Simulation summary

When H adatom on Al-terminated Al3Ti(110) is calculated with rev-vdW-DF2, the minimum adsorbate–surface H–Al distance is 1.85 Å and the minimum adsorbate–surface H–Ti distance is 1.89 Å. When GeH4 adsorbed on bare AlN(10-10) (coverage 1.08 per nm², intact) is calculated with r2SCAN+rVV10 (remark: at best metastable, as a reacted form is lower in r2SCAN+rVV10), the shortest H-Al bond length between adsorbate and surface is 1.91 Å and the largest Ge-H bond length change upon adsorption is 0.047 Å.